DFT (r2SCAN) run on low-density a-InGaZnO4 model with ρ = 5.53 g·cm⁻³, Ga atom (bonded to 4 O; 3.84 Å from the defect) at interstitial H (charge -1; as H on metal; nearest metals Ga at 1.7 Å, Zn at 1.8 Å, Zn at 2.1 Å, Zn at 3.3 Å and Ga at 3.7 Å) (remark: such values missed their lab check; a learned potential made the glass; usually not the lowest form at this charge; includes a lasting rearrangement of the glass) finished: NQCC C_Q for Ga-71 = 20.7 MHz, EFG asymmetry parameter η = 0.41
ωB97X-D3(BJ) run on gaseous Cr(OH), name: hydroxochromium finished: ZPE = 0.319 eV
optB86b-vdW on r2SCAN geometries run on nickel monosilicide (Pnma), neutral Va_Ni, element-rich limits at μ_i = μ_i(pure element) or where a vacancy formation energy reaches zero, other compounds neglected (remark: not checked against measurements) finished: Ni-rich formation energy = 1.93 eV, Si-rich formation energy = 0.95 eV
PBE0-D3(BJ)//ωB97X-D3(BJ) run on the gas-phase reaction MoCl5 + Si(OH)(OSiH3)3 → Mo(OSi(OSiH3)3)Cl4 + HCl, second reactant: a molecular model of a lone silanol; surface modeled: silica (remark: not checked against measurements) finished: ΔH_r(T = 298 K) = -44.7 kJ mol⁻¹
hybrid DFT (HSE06) run on Y-doped, O-deficient Pca2_1 HfO2 with Y on 6.25% of cation sites and O vacancies on 1.56% (charge-compensating) plus 1.56% (uncompensated) of the O sites, 0 GPa, Hf30Y2O62 quasirandom supercell, single configuration (remark: not checked against measurements) finished: theoretical bandgap energy (counting any defect levels) = 2.3 eV
ωB97M-V/SMD//B3LYP-D4 run on cleavage of the Si–Ge bond by aqueous F⁻ in the SiH2(OH)-GeH3 cluster model of SiGe, associative pathway, 3 additional explicit waters, etchant concentration 1 mol/L (remark: this method missed its lab check; rough, as its top isn't a saddle; ωB97M-V's barriers for Ge and SiGe are far above those from measured etch rates) finished: Gibbs free energy barrier at 25 °C (largest rise from the reactants or any preceding minimum) = 46.7 kJ mol⁻¹, per-bond log10 TST rate (rate in s⁻¹) for 1 M etchant at T = 25 °C = 4.6, dilute-limit log k at 25 °C (k = second-order Eyring rate constant per bond in M⁻¹ s⁻¹) = 4.6
r2SCAN with HSE06 band edges run on argutite (germanium dioxide), N_O, at the chemical-potential limit giving the lowest formation energy, Δμ(N) = -1.03 eV, Δμ(O) = -2.73 eV (elemental references) (remark: not checked against measurements) finished: defect formation energy ΔH_D,q (q = +1, E_F = E_V) = 3.04 eV, defect formation energy ΔH_D,q (q = 0, E_F = E_V) = 2.67 eV, defect formation energy ΔH_D,q (q = -1, E_F = E_V) = 5.06 eV, defect formation enthalpy with the Fermi energy at midgap = 2.67 eV
hybrid DFT (HSE06) run on Ca3Cu2Al7 (R-3m), structure optimized with r2SCAN finished: ρ₀λ product along a (constant mean free path approximation) = 13.4 ×10⁻¹⁶ Ω m², c-axis ρ₀λ figure of merit in the constant-mean-free-path approximation = 24.9 ×10⁻¹⁶ Ω m², ρλ (constant λ, from direction-averaged σ) = 15.8 ×10⁻¹⁶ Ω m²
DFT (PBEsol) run on SiO2 (amorphous, surface OH: 4.1 nm⁻²), band of the bend of OH bonded to Si (the highest in wavenumber of 4 such; one mode per cell), 1.5 nm² surface cell (remark: such values missed their lab check in r2SCAN+rVV10; one small patch, and a learned potential made the glass) finished: harmonic vibrational wavenumber ν̃ = 1176 cm⁻¹
hybrid DFT (HSE06) run on α-Al2O3 (R-3c), La on Al's site finished: La–O nearest-neighbour bond length for charge +2 = 2.14 Å, off-center displacement of La (charge state +2) = 0.53 Å, La–O nearest-neighbour bond length for charge +1 = 2.13 Å, off-center displacement of La (charge state +1) = 0.55 Å, La–O nearest-neighbour bond length for charge 0 = 2.12 Å, off-center displacement of La (charge state 0) = 0.55 Å
rev-vdW-DF2 run on Cr(CO)6 adsorbed on the clean NiAl(110) surface, coverage 1.08 per nm², reacted: split into CrC5O5 (on Al and Ni) and CO (on Ni), 1 Cr-C and 1 C-O bonds opened and 1 Cr-O bond formed (remark: the same calculation in r2SCAN+rVV10 missed its lab check; other products may be lower) finished: adsorption energy with surface reaction, referenced to the gas-phase molecule (exothermic negative) = -1.48 eV
PBEsol on r2SCAN geometries run on Ru (P63/mmc), Pt on Ru's site at the I1 stacking fault on (0001) (remark: not checked against measurements; the reference site may not be converged) finished: segregation energy at the site closest to the fault plane (negative = bound) = -0.241 eV
PBE0-D3(BJ)//ωB97X-D3(BJ) run on protonolysis reaction WOCl4(g) + H2O2(g) → WO(OOH)Cl3(g) + HCl(g) (remark: the same calculation in ωB97M-V missed its lab check on activation energies) finished: ΔH‡(298 K) relative to separated reactants on the singlet surface = 15.5 kJ mol⁻¹
PBEsol ΔSCF on HSE06 geometries run on Si4O5N2 on Si(001), N atom (bonded to 3 Si at 1.70 to 1.73 Å; 6.1 Å from the defect's centre; 1.9 Å into the amorphous Si4O5N2 from the interface) at a Si vacancy (charge -1; spin moment 1 μB; 1.8 Å into the Si from the interface) in a stack (remark: atoms' shifts narrowly missed their lab check; one small model of the interface; the mean of any spin-split line) finished: N 1s binding energy shift with respect to the same atom without the defect = -0.15 eV
optB88-vdW//r2SCAN+rVV10 run on a-Si3N4 surface bearing 4.3 NH2 groups and 4.3 NH groups per nm², reaction Ru(tmm)(CO)3 → Ru(tmm)(CO)2* + CO (Ru(tmm)(CO)3 = tricarbonyl(trimethylenemethane)ruthenium) at a full inhibitor layer of HCOOH (bound by HCOOH + NH2* → CHO2* + NH3; 4.3 per nm²), surface cell area 1.16 nm² (remark: not checked against measurements; its edge-sharing tetrahedra may be unusually reactive; one patch of a glass that a learned potential made; the slab has a lower form) finished: ΔE, separated reactants → adsorbed products = 0.32 eV, reaction energy between isolated reactants and isolated products = 0.70 eV
PBE0-D3(BJ)/SMD//B3LYP-D4 run on aqueous cleavage of the Si-Si bond of SiH(OH)-SiH2 in the ring SiH(OH)(SiH2)3 (a cluster model of amorphous silicon) by HF, associative pathway, 3 additional explicit waters, etchant concentration 1 mol/L (remark: this method missed its lab check) finished: ΔG_RC relative to isolated reactants (T = 25 °C) = 16.5 kJ mol⁻¹, G(TS1) − G(separated reactants) for Si–F bond formation with H transfer at 25 °C = 54.9 kJ mol⁻¹, G(first intermediate, adduct) − G(separated reactants) at 25 °C = 38.0 kJ mol⁻¹, ΔG(separated reactants → TS2) for Si–Si bond cleavage at 25 °C = 51.7 kJ mol⁻¹, ΔG(IM2) relative to isolated reactants (bond cleaved, new group on central atom, T = 25 °C) = 17.6 kJ mol⁻¹, G(product complex) − G(separated reactants) at 25 °C = -116.1 kJ mol⁻¹
DFT (LDA) run on Sr-site-substituted SrTiO3 in the perovskite structure (3 Ba per 4 f.u.), lowest arrangement found, (001) film at +2% biaxial strain, space group Pmm2, pseudocubic axes a ≤ b (remark: not checked against measurements; for one orientation of the dopants; omits the quantum motion that keeps real SrTiO3 non-polar; includes local shifts around the defects) finished: average Ti polar off-centering along a = 0.129 Å, average polar displacement of Ti along b = 0.129 Å, mean polar displacement Δ_Ti along c = 0.000 Å
optB88-vdW//rev-vdW-DF2 run on dissociation of adsorbed Zn(C2H5) into adsorbed Zn and C2H5 on the Rh(111) surface (remark: this method puts whole depositions too far uphill) finished: surface reaction energy ΔE, each adsorbate in its own cell = -0.14 eV
ωB97X-D3(BJ) run on gas-phase ligand-exchange TS for MoOCl3 + BH3 → MoH(O)Cl2 + BH2Cl, doublet path, step 2 of 2 finished: Mo–Cl distance (bond broken in the reaction) = 3.06 Å, bond order (Mayer) of the Mo–Cl bond broken on going from reactants to products = 0.15, B–H distance (bond broken in the reaction) = 1.32 Å, bond order (Mayer) of the B–H bond broken on going from reactants to products = 0.57, Mo-H bond distance (bond that forms during the reaction) = 1.86 Å, MBO(Mo–H) for the bond formed during the reaction = 0.37
rev-vdW-DF2 run on surface reaction Ti(NH)Br2_ads → TiBr2_ads + NH_ads at the N/Ti-terminated (100) surface of TiN (remark: the saddle has no imaginary mode on a rigid slab; the barrier may be too low, as DFT didn't follow the whole path) finished: length of the breaking Ti-N bond in the transition state = 3.43 Å, net atomic Bader charges summed over the adsorbate in the transition state = -0.90 e, zero-point energy contribution to the forward activation barrier = -0.01 eV
a collision-limit estimate on r2SCAN-D4//PBE0-D3(BJ) run on gas-phase reaction Ti(iPr)(OMe)3 → Ti(OMe)3 + iPr (remark: not checked against measurements) finished: log10 of an upper bound on the high-pressure rate constant in s⁻¹ at 200 °C = -1.4, log10 of an upper bound on the high-pressure rate constant in s⁻¹ at 300 °C = 2.6, log10 of an upper bound on the high-pressure rate constant in s⁻¹ at 400 °C = 5.4
LAK run on simple cubic antimony, structure optimized with r2SCAN (remark: without dispersion, so weakly bound layers or chains may lie too far apart; the lattice has imaginary phonons at 295 K in one or more functionals) finished: G/A (ballistic) across (001) = 0.849 ×10¹⁵ S/m², G/A (ballistic) across (110) = 1.02 ×10¹⁵ S/m², G/A (ballistic) across (111) = 1.13 ×10¹⁵ S/m²
hybrid DFT (HSE06) run on one F atom replacing one O atom in amorphous In-Ga-Zn oxide (In:Ga:Zn atomic ratio 2:1:2), oxygen site, original nearest neighbors: Ga 1.90 Å, In 2.04 Å, In 2.11 Å (remark: a learned potential made the glass; not checked against measurements; one site in one model) finished: O-vacancy filling reaction energy vs. ½F2 (q_empty = 0, q_filled = +1, E_F at CBM, favorable below zero) = -4.02 eV, O-vacancy filling reaction energy vs. ½F2 (q_empty = +2, q_filled = +1, E_F at CBM, favorable below zero) = -3.77 eV
PBE0-D3(BJ)//ωB97X-D3(BJ) run on the gas-phase ion-pair formation e⁻ + SnH(OMe)2 → SnH(OMe)⁻ + OCH3⁺ (rearranged) + e⁻ (remark: not checked against measurements) finished: thermochemical onset at 0 K = 8.09 eV